DFT results

According to PBEsol, tetragonal Cs₂AgScCl₆ [P4/mmm, #123] ((001) in-plane biaxial strain of +0.75%) has a length of lattice vector a of 5.140 Å, a density of 3.660 g/cm^3, a mean nearest-neighbour distance of 2.698 Å, a d_min(Sc–first shell) of 2.397 Å, a maximum first-shell bond length around scandium of 2.570 Å and a relative change in the (001) interplanar spacing of -0.560 %.